formula & symmetry & system & theory & remark & result \\
\hline
orthorhombic Ni$_3$AlSn & No. 36 & - & DFT-r2SCAN & - & formation enthalpy -0.38 eV/atom \\
Ni2MoO6 & P1 & - & r²SCAN+U & - & volume 12.6 Å³/atom \\
triclinic NiAuO$_2$(NO$_3$) & No. 2 & - & r²SCAN+rVV10 & - & density 6.10 g cm⁻³; E$_{compound}$ − E$_{competing}$ phases 100 meV atom⁻¹; atomisation energy per atom 3.91 eV/atom; total DOS at the Fermi energy 0.04 per eV per atom \\
monoclinic VSb$_2$Se$_7$ & No. 12 & - & r²SCAN+rVV10 & - & density 5.86 g cm⁻³; E$_{compound}$ − E$_{competing}$ phases 167 meV atom⁻¹; atomisation energy per atom 3.18 eV/atom; total DOS at the Fermi energy 0.57 per eV per atom \\
tetragonal LaTi$_4$Pd$_2$ & No. 129 & - & DFT-r2SCAN & the magnetic order is undecided & magnetic moment 0.00 μB/atom \\
Lu2Mn3Ru & P63/mmc & - & DFT-r2SCAN & - & rigidity modulus 44 GPa; Young's modulus of elasticity 111 GPa \\
Zr2TiGe3N8 & P21/m & - & DFT-r2SCAN & - & density 5.44 g cm⁻³; atomisation energy per atom 5.60 eV/atom \\
tetragonal Lu$_2$SnO$_4$ & No. 87 & - & r²SCAN+rVV10 & - & density 7.61 g cm⁻³; E$_{compound}$ − E$_{competing}$ phases 137 meV atom⁻¹; atomisation energy per atom 6.52 eV/atom \\
ThFeC & P42/mmc & double counting: fixed, bands: pbesol, kelvin: 600 & PBEsol+DMFT at 600 K with a fixed double counting & - & magnetic-ion character at the poorer band edge in DMFT, set to 0 if gapless or if a wide band determines the gap 0.00 % \\
tetragonal LiCr$_4$Se$_5$ & No. 87 & - & PBEsol+DMFT at 600 K with a fixed double counting & - & magnetic-ion character at the poorer band edge in DMFT, set to 0 if gapless or if a wide band determines the gap 0.00 %; mean persistent Cr moment (DMFT) 3.85 Bohr magnetons \\
Ni2CrRuO6 & R-3, No. 148 & - & r²SCAN+U & - & compression modulus 198 GPa \\
monoclinic Mg$_2$NiTi$_5$N$_8$ & No. 12 & - & DFT-r2SCAN & - & volume 10.1 Å³/atom \\
orthorhombic Sr$_2$AlSbO$_5$ & No. 57 & - & DFT-r2SCAN & - & volume 14.0 Å³/atom \\
MoNi3As3 & C2/m & - & r²SCAN+rVV10 & - & volume 13.9 Å³/atom \\
tetragonal Li$_4$Hg$_2$O$_3$ (101) & No. 123 & - & DFT-r2SCAN & - & ionisation energy 4.86 eV \\
trigonal Hf$_2$Ti$_3$N$_4$ (10-13) & No. 164 & - & DFT-r2SCAN & - & WF 2.89 eV \\